Simulation summary

Crystal, Case, Functional, Closest bonding distance of adsorbate C to surface Pd [Å], Largest change in d(C–C) from the free to the adsorbed molecule [Å], Largest-magnitude change in C-N bond length on adsorption (signed) [Å]
PhNH2 on bare Pd(111), associative (non-dissociative) adsorption at 0.95 nm⁻², r2SCAN+rVV10, 2.17, 0.063, -0.019